Simulation summary

crystal  symmetry  functional  result
SrMn2N2  P-3m1, #164  DFT-r2SCAN  calculated direct band gap 0.34 eV
CsPtO2  C2/m, #12  DFT-r2SCAN  density ρ 6.02 g/cc; E_coh per atom 4.07 eV per atom
boron fluoride oxide  Pna21, #33  r²SCAN+D4  density ρ 2.18 g/cc
Heusler Co2MnSi  Fm-3m  DFT-PBE  ΔE vs. competing phases -64 meV per atom; E_coh per atom 5.06 eV per atom; DOS at the Fermi level 0.32 per eV per atom
Fe2H  Pnnm, #58  DFT-PBE  E_form 0.08 eV per atom
HgOs3O9  P6/mmm, #191  PBEsol, harmonic  PBEsol frequency of the lowest zone-center optical mode (imaginary given as negative) -29 cm-1; ω_max(Γ) (PBEsol, no NAC) 769 cm-1; PBEsol-calculated frequency of the lowest-lying cell-doubling phonon (negative for an unstable mode) -66 cm-1; PBEsol minimum phonon frequency ω_min (negative if imaginary, otherwise set to 0) -66 cm-1; highest phonon frequency calculated with PBEsol 878 cm-1
CoV2S4  Fd-3m, #227  DFT-r2SCAN  highest magnetic moment on any atom 2.23 μB; magnetization 0.10 T; absolute spin polarisation at the Fermi level 100 %
Mg3Hf2Nb2S8  Cm, #8  DFT-r2SCAN  cell volume per atom 17.6 Å³ per atom
Cs3AgC4  R-3m  DFT-r2SCAN  net magnetic moment μ 0.00 Bohr magnetons per atom
MgAl2TiN4  P-3m1  DFT-r2SCAN  modulus of elasticity in shear 122 GPa; Young's modulus 305 GPa
Mg5TeSe3S  P1, #1  DFT-HSE06  calculated direct band gap 3.50 eV
demicheleite-(Cl) (bismuth thiochloride)  Pnma, #62  DD-r²SCANH with spin-orbit coupling  bandgap difference (lowest direct − fundamental, DD-r2SCANH) 0.09 eV
Cs4HgAs2  R-3m, #166  DFT-PBE  net magnetic moment μ 0.00 Bohr magnetons per atom
caesium chromium tribromide  C2/c, #15  r²SCAN+U+rVV10  highest magnetic moment on any atom 3.55 μB; magnetization 0.00 T; lowest energy among non-FM spin configurations, referenced to FM -29 meV per magnetic atom
NpIr2Si2  I4/mmm, #139  DFT-r2SCAN  cell volume per atom 17.4 Å³ per atom
GdAlSi2  P-3m1, #164  DFT-r2SCAN  density ρ 5.02 g/cc; ΔE vs. competing phases 7 meV per atom; E_coh per atom 4.73 eV per atom; DOS at the Fermi level 0.23 per eV per atom
Nb2Re  I4/mmm, #139  DFT-r2SCAN  density ρ 12.25 g/cc; E_coh per atom 7.09 eV per atom; DOS at the Fermi level 0.39 per eV per atom
SrRh2Zn2  I4/mmm  DFT-PBE  cell volume per atom 19.5 Å³ per atom
Ra2AuP  R-3m, #166  DFT-HSE06  calculated direct band gap 1.04 eV
Pd3TeSe5  P21, #4  r²SCAN+rVV10  density ρ 6.80 g/cc; ΔE vs. competing phases 27 meV per atom; E_coh per atom 3.56 eV per atom
HgFe2Se4  I-4  r²SCAN+rVV10  E_form -0.29 eV per atom
NaV2O4  Pnma, #62  r²SCANh  calculated direct band gap 1.34 eV; density ρ 4.47 g/cc
NiSc2TiO6  R3  DFT-PBE  net magnetic moment μ 0.00 Bohr magnetons per atom
Pb2ZnF6  Aea2, #41  DFT-HSE06  calculated band-gap energy 5.94 eV